Computed values

Compound  Space group  Theory  Remark  Enthalpy of formation [eV atom⁻¹]
B6Bi  #166  optB88-vdW  -  0.20
Sr4Hf3TiO11  #6  r²SCAN+rVV10  doubtful: it includes the strain energy of another functional's geometry  -3.49